First-principles data

Q: What does LAK give for MgNiC2O6 (space group R-3, #148)?
A: The magnetization M is 0.20 μB/atom.

Task: estimate the WC result for Cs2MnF2Cl4 (space group I4/mmm).
Answer: magnetization M 0.33 μB/atom

Task: estimate the DFT-HSE06 result for VZnCd2Pb3 (space group C2/m, #12) (remark: not the ground state).
Answer: magnetization M 0.46 μB/atom

Q: What does DFT-r2SCAN give for YCoC (space group P42/mmc, #131)?
A: The magnetization M is 0.38 μB/atom.

Task: estimate the TPSS result for MnCoPtAl (space group F-43m, #216) ((110) plane strained biaxially by +1%, remaining dimensions unchanged).
Answer: magnetization M 1.25 μB/atom

Q: What does WC give for FeTi2Si2 (space group P4/mbm)?
A: The magnetization M is 0.15 μB/atom.

Task: estimate the rSCAN result for MnCr2PbSe6 (space group R3).
Answer: magnetization M 0.90 μB/atom

Q: What does DFT (LDA) give for Fe2Ga2S5 (space group P-3m1, #164) (remark: not the ground state)?
A: The magnetization M is 0.00 μB/atom.

Task: estimate the DFT-HSE06 result for Cs2NiRhS4 (space group P2/c) (-1% uniaxial strain along [010]).
Answer: magnetization M 0.12 μB/atom

Task: estimate the r2SCAN+rVV10 result for V2Pt2Se5Te3 (space group P3m1).
Answer: magnetization M 0.21 μB/atom

Task: estimate the DFT-r2SCAN result for Mn2Fe5Zn (space group I4/mmm, #139) (remark: doubtful: it relaxed to a cell whose proportions differ from the given one's by over 8%).
Answer: magnetization M 2.55 μB/atom

Q: What does DFT-PBEsol give for YTiF6 (space group Fm-3m, #225) (biaxially strained by -1% in the (110) plane)?
A: The magnetization M is 0.12 μB/atom.

Q: What does DFT-r2SCAN give for CsFeI3 (space group P63/mmc, #194) (magnetic ordering: ferromagnetic)?
A: The magnetization M is 0.80 μB/atom.

Task: estimate the DFT-HSE06 result for corundum-type V2O3 (space group R-3c).
Answer: magnetization M 0.80 μB/atom

Task: estimate the DFT-HSE06 result for Co6Sn5Al (space group Cmmm) (spins ferromagnetic) (remark: doubtful: it relaxed to a cell whose proportions differ from the given one's by over 8%).
Answer: magnetization M 0.49 μB/atom

Task: estimate the DFT (LDA) result for CrPt6Tl (space group P4/mmm, #123).
Answer: magnetization M 0.27 μB/atom